Simulation summary

Na5InO4 (Pmmn), (010) surface, 11.4 Å film / r²SCAN+D4 / ionisation energy: 3.75 eV
HfAuN (#59), (100) surface plane, t_film = 9.2 Å / HSE06 (remark: doubtful: it includes the strain energy of another functional's geometry) / specific surface energy: 1.61 J/m²
Au6GeBi2 (#147) / HSE06 / density of states N(E) averaged over approximately EF ± 0.4 eV: 0.278 states/eV per atom
CsAlTe3 (#14), neutral interstitial Ar, 40-site supercell, all Δμ = 0 relative to the elemental phases / r²SCAN (remark: doubtful: it includes the strain energy of another functional's geometry) / energy of formation: 0.81 eV
KCdSbCl6 (#149), neutral native Sb interstitial, supercell size: 27 atoms / optB88-vdW / M_tot per cell: 1 μB / maximum local spin moment: 0.288 μB
CsRbK2OI2 (#107), neutral native O interstitial, 35-site supercell, all Δμ = 0 relative to the elemental phases / SevenNet-0 (machine-learned potential) / energy of formation: -1.06 eV
Ca2Pt3PdAl4 (#115), neutral Al-on-Pd antisite, supercell size: 40 atoms / r²SCAN / average outward movement of the atoms coordinating the defect site: 0.101 angstrom / maximum host-atom displacement: 0.119 angstrom
Mg14CuBi (#187), Li at the Mg position (next to 12 Mg), 1-in-28 replacement / SCAN / density of states N(E) averaged over approximately EF ± 0.4 eV: 0.389 states/eV per atom
Ir3RhSi4 (#6), In at the Si position (site 3 of 4), 1-in-16 replacement / r²SCAN / cell parameter a: 5.600 angstrom / unit-cell edge length b: 3.216 angstrom / c: 6.333 angstrom / average bond length at the dopant site (8 nearest neighbors): 2.701 angstrom / relative variation of the volume per atom: 1.897 %
CuAu-ordered CuAlSe2 (P-4m2), Ni substituting for Cu, 1 in 8 / r²SCAN+D3(BJ) / cell parameter a: 3.845 angstrom / c: 5.672 angstrom / average bond length at the dopant site (8 nearest neighbors): 2.554 angstrom / relative variation of the volume per atom: -0.591 %
ZrRhAs (#216) / r²SCAN / cell parameter a: 6.075 angstrom / ρ: 7.971 g/cc / average nearest-neighbor distance ⟨dNN⟩: 2.631 angstrom / minimum interatomic distance: 2.631 angstrom
Ni2GeS4 (#227) / PBEsol / cell volume per atom: 16.3 Å³/atom
TaMnNi5Rh (#47) / r²SCAN / average distance from Ni to its 12 nearest neighbors: 2.575 angstrom
Ir2Si (#62) / optB86b-vdW (remark: doubtful: it includes the strain energy of another functional's geometry) / ΔEf: -0.44 eV per atom
Ti2Pd3Ag (#123) / r²SCAN / density of states N(E) averaged over approximately EF ± 0.4 eV: 0.927 states/eV per atom
BaAuAl2Ge (#107) / TM / density of states N(E) averaged over approximately EF ± 0.4 eV: 0.329 states/eV per atom
Ti13Nb3 (#38), Mo at the Ti position (site 1 of 7), 1-in-26 replacement / r²SCAN / ΔE_sub: -0.20 eV
Y4AgIn (#123), (110) surface plane, t_film = 10.0 Å / HSE06 / density of states N(E) averaged over approximately EF ± 0.2 eV: 0.919 states/eV per atom
MnCrIr6 (#187) / SevenNet-0 (machine-learned potential) / Voigt–Reuss–Hill shear modulus: 72.83 GPa / Hill-averaged Young's modulus: 201.5 GPa / maximum zone-centre phonon frequency ω_max of the modelled cell: 195.6 cm^-1 / enthalpy of mixing ΔH_mix from the P63/mmc end members CrIr3 and MnIr3: -7.607 meV/atom / νH: 0.384 / longitudinal wave velocity of the polycrystalline aggregate: 4.514 km/s
marcasite-type RuN2, H at the N position, 1-in-16 replacement / HSE06 / density of states N(E) averaged over approximately EF ± 0.4 eV: 0.266 states/eV per atom
GaAl4N5 (#82), (100) surface plane, t_film = 3.5 Å / r²SCAN / ionisation energy: 5.65 eV
Co2PtAl4 (#12) / r²SCAN+rVV10 / cell volume per atom: 13.3 Å³/atom
Ti4P3 (I-43d), neutral P-on-Ti antisite, 28-atom cell / vdW-DF-C09 / density of states N(E) averaged over approximately EF ± 0.4 eV: 0.612 states/eV per atom
FrAgF5 (#12), (100) surface plane, t_film = 13.3 Å / HISS / calculated Eg: 0.00 eV